DFT results

Compound; Symmetry; Functional; Result
tetragonal YPt2Si2; #139; DFT-PBEsol; lowest zone-center optical phonon frequency (negative if imaginary) 58.93 cm^-1
Cu2TiP2; P-3m1; PET-OMAD-S (machine-learned potential); V/N 13.9 A^3/atom
Sc2GeN; P63/mmc; DFT-PBEsol; "lattice parameter along the a axis 3.201 Å; c lattice constant 13.51 Å; crystal density 4.892 g/cm^3; avg. NN distance rNN 2.368 Å"
NiAs-type BaO; -; DFT (LDA); V/N 19.5 A^3/atom